DFT results

La5Sn4 (space group Cmce) | DFT-r2SCAN (remark: the magnetic order is undecided) | magnetic moment 0.1 μB per atom
ErBiCl6 (space group Amm2), (100) surface | r2SCAN+rVV10 | surface energy 0.6 J/m²
Zn3In2Te6 (space group R3) | r2SCAN+rVV10 | bulk modulus 37 GPa
HfAsTe (space group Immm) | Boltzmann equation in r2SCAN | share of the lattice thermal conductivity that is tunnelling between modes at 300 K by the Boltzmann equation in r2SCAN 0.60 % | mean width of the phonons, as a share of their frequency, at 300 K by the Boltzmann equation in r2SCAN 0.34 %
cubic ZrOS | r2SCAN+rVV10 | magnetic moment 0.0 μB per atom
Fe5Ga2Si (space group R-3m), double counting: fixed, bands: r2scan, kelvin: 600 | r2SCAN+DMFT at 600 K with a fixed double counting | resistivity's change with a tenth of the assumed scattering rate 44 % | paramagnet's electronic thermal conductivity at 600 K by DMFT 8.5 W/(m K)
NaPbF3 (space group Pnma), (121) slab | DFT-r2SCAN | surface energy 0.4 J/m²
Zn2GaPN4 (space group I-4) | DFT-r2SCAN | bulk modulus 200 GPa
Sc6Sb5S (space group C2/m) | isotropic Eliashberg theory in r2SCAN | superconducting temperature by isotropic Eliashberg theory 0.0 K
BaIn5 (space group P6/mmm) | DFT-r2SCAN | magnetic moment 0.0 μB per atom
AgMg2GaTe4 (space group I-42m) | Boltzmann equation in r2SCAN | share of the lattice thermal conductivity that is tunnelling between modes at 300 K by the Boltzmann equation in r2SCAN 2.72 % | ratio of the best direction's lattice thermal conductivity to the worst's at 300 K by the Boltzmann equation in r2SCAN 1.01 | lattice thermal conductivity in its worst direction at 300 K by the Boltzmann equation in r2SCAN 2.70 W/(m K) | mean width of the phonons, as a share of their frequency, in r2SCAN at 300 K 1.5 % | mean lattice thermal conductivity at 300 K by the Boltzmann equation in r2SCAN 2.71 W/(m K)
MgCd2Se3 (space group Imm2) | DFT-r2SCAN (remark: without LO-TO splitting) | highest zone-center phonon 281 cm⁻¹
Zr2CdTl (space group P4/mmm) | DFT-r2SCAN | volume 22 Å³ per atom
HgZn3Te4 (space group Pmn21) | DFT-HSE06 | computed band gap 1.6 eV
Nb4SnC2 (space group Cmcm) | r2SCAN, from the optical spectrum | plasma energy of the free electrons 3.10 eV
Pd2InAl (space group P4/mmm), wavelength: 555, thickness: 200 | PBEsol, from the optical spectrum | plasma energy of the free electrons 7.32 eV